Simulation summary

Within DFT (r2SCAN), H_i in a-In-Hf-O (In:Hf = 5:1) (remark: a learned potential made the glass; not checked against measurements; the RPA puts such levels lower in energy; some of its traps are shallow in r2SCAN, and may ionise in a larger cell) is found to have a standard deviation over sites of the transition level (+1/-1) of 0.25 eV and a standard deviation over sites of the transition level (+1/-1, after any downhill hop at each charge) of 0.23 eV.
Within rev-vdW-DF2, the reaction Rh(acac)(cod)* → Rh(cyclo[CCH2CH2CHCHCH2CH2CH])(acac)* + H* on Rh(211) precovered with 4.5 Si per nm² (1.78 nm² cell, acac: acetylacetonate, cod: 1,5-cyclooctadiene) (remark: this method missed its lab check on clean surfaces' barriers) is found to have an activation barrier from the adsorbed reactant of 0.56 eV and an energy of the transition state relative to the gas-phase reactant of -2.64 eV.
Within r2SCAN+rVV10, a bilayer of H-WSeTe (Se-W-Te from the bottom) in AbA AbA stacking (sites lettered from the bottom, anions in capitals) (remark: not checked against measurements) is found to have an energy relative to AbA BcB stacking of 78.40 meV per unit cell, an interlayer spacing between the facing atomic planes of 4.044 Å and an electrostatic potential step (vacuum above minus below) of 1407.8 mV.
A free-standing 0.95 nm thick (110) film of ScAl (Pm-3m) (4 atomic layers) was studied in DFT (r2SCAN), where its relaxed interlayer spacing (layers 1 and 2 from the top) equals 2.395 Å, its relaxed interlayer spacing (layers 2 and 3 from the top) equals 2.482 Å and its relaxed interlayer spacing (layers 3 and 4 from the top) equals 2.395 Å.
An ordered monolayer of the sulfonic acid C4H10O3S (R-SO3H → RSO3* + H*, R = butyl, H* on a surface anion) on (001) face of bare monoclinic ZrO2 (3.73 molecules per nm², 1 per cell) was studied in rev-vdW-DF2 (remark: this kind of calculation missed its lab check; such tilts were far too large), where its tilt of the tails from the surface normal equals 41 degrees.
Al substituting for Si at the coincidence interface of tetragonal MoSi2(110) with Ru(0001) (one solute atom per 1.24 nm², matched at 7:19 surface cells, rotated by 4.2°, Ru strained by 1.6% and 1.3%) was studied in RPBE (remark: not checked against measurements; an idealized interface, with no sites tried inside the Ru), where its segregation energy from a substitutional site in bulk MoSi2 (negative if bound) (most stable site) equals -0.11 eV.
Diffusion of N-site In via N vacancies in AlTiN2 (I4_1/amd) (an ordered alloy) was studied in PBEsol on r2SCAN geometries (remark: not checked against measurements; an upper bound; activation energies built on it missed their lab check), where its migration barrier (along [010]) equals 3.36 eV, its upper bound on the migration barrier (in all three dimensions) equals 3.36 eV and its top of the highest hop in which the guest moves (above the lowest guest-vacancy pair) equals 1.53 eV.
Within CCSD(T)//ωB97X-D3(BJ), SiF4 + SiH2Cl2 → SiHF3 + SiHCl2F (gas-phase ligand exchange) (remark: not checked against measurements) is found to have a reaction enthalpy at 298 K of 1.8 kJ/mol.
A random distribution of Zn on the Mo sublattice of molybdenum (Im-3m) (6.0 per 100 lattice sites) was studied in DFT (PBEsol), where its density of states at the Fermi level equals 0.59 states/(eV atom).
H2PO4⁻-mediated Si–N bond breaking in the Si(OH)F2-NHSiH3 cluster model of silicon nitride in water (3 further explicit waters, etchant at 1 mol/L, associative path) was studied in PBE0-D3(BJ)/SMD//B3LYP-D4 (remark: this method missed its lab check), where its Gibbs energy of the reactant complex relative to the separated reactants (25 °C) equals -4.0 kJ/mol, its Gibbs energy of the first transition state relative to the separated reactants (Si-O forms, 25 °C) equals 12.9 kJ/mol, its Gibbs energy of the first intermediate relative to the separated reactants (adduct, 25 °C) equals 3.4 kJ/mol, its Gibbs energy of the second transition state relative to the separated reactants (H transfer, 25 °C) equals 16.1 kJ/mol, its Gibbs energy of the second intermediate relative to the separated reactants (adduct, 25 °C) equals -4.3 kJ/mol and its Gibbs energy of the third transition state relative to the separated reactants (Si-N breaks, 25 °C) equals 12.1 kJ/mol.
A Ca atom occupying a Ti lattice site in titanium disilicide (Cmcm) (rich limits set by the pure elements or spontaneous vacancies, ignoring other compounds) was studied in PBEsol on r2SCAN geometries (remark: not checked against measurements), where its solution energy (Ti-rich, Ca from bulk Ca) equals 2.44 eV and its solution energy (Si-rich, Ca from bulk Ca) equals 0.42 eV.
Within LAK ΔSCF on r2SCAN geometries, an O atom (bonded to 1 Si at 1.57 Å and 1 La at 2.19 Å with an angle of 148°; bonded to the added La; 3.7 Å into the amorphous SiO2 from the electrode's outer plane) at La on Si's site (2.8 Å into the amorphous SiO2 from the electrode's outer plane) in a stack of Ru(0001)/a-SiO2/Ru(0001) stack with 1.1 extra O atoms per nm² (remark: atoms' shifts narrowly missed their lab check; one small model of the interface; the oxide's binding energies are probably too high) is found to have a core-level O 1s binding energy (from the Fermi level, calibrated to one measured line) of 530.26 eV.
Zr on Al's site in wurtzite AlN (P63mc) (charge -1, spin 1, about C3v symmetry, nucleus: N with 4 Al at 1.92 to 1.93 Å and 1 Zr at 2.66 Å, 2.66 Å from the atom with the most spin) was studied in hybrid DFT (HSE06), where its isotropic ¹⁴N hyperfine coupling a equals -1.21 MHz, its axial ¹⁴N hyperfine coupling b (A∥ = a + 2b) equals -0.74 MHz, its quadrupole coupling eQVzz/h of ¹⁴N equals 0.81 MHz, its field-gradient asymmetry η equals 0.00, its net spin on the atom (in its Voronoi cell) equals 0.065 electrons and its net s spin on the atom (in its PAW sphere) equals -0.001 electrons.
Within TASK on r2SCAN geometries, wurtzite CdS (P63mc) with Cl on 6.25% of the S sites (1.2×10²¹ cm⁻³) (periodic array of neutral dopants, at the undoped r2SCAN+rVV10 lattice, no spin-orbit coupling) (remark: not checked against measurements) is found to have a dopant scattering potential for electrons (rms matrix element times cell volume, between states 0.47 Å⁻¹ apart and 0.85 eV from the band edge) of 80 eV Å³.
A Ga atom (bonded to 5 O; 2.85 Å from the defect) at interstitial H (charge -1; as H on metal; nearest metals Ga at 1.6 Å, Zn at 1.8 Å, Ga at 2.8 Å, Ga at 2.9 Å and In at 3.1 Å) in amorphous In-Ga-Zn-O (In:Ga:Zn = 1:4:1) was studied in LAK on r2SCAN geometries (remark: such values missed their lab check; a learned potential made the glass; usually not the lowest form at this charge; includes a lasting rearrangement of the glass), where its quadrupole coupling C_Q of ⁷¹Ga equals 24.4 MHz.
Within PBEsol on HSE06 geometries, a Ti–vacancy defect pair (Ti_Mg–V_Mg) in magnesia (Fm-3m) (charge -2, spin 1, about C2v symmetry, nucleus: Ti with 6 O at 2.09 to 2.21 Å, part of the defect and with the most spin) (remark: transition-metal guests' couplings missed their lab check; the orbital term is left out, and may be large) is found to have an axial ⁴⁷Ti hyperfine coupling b (A∥ = a + 2b) of -6.87 MHz.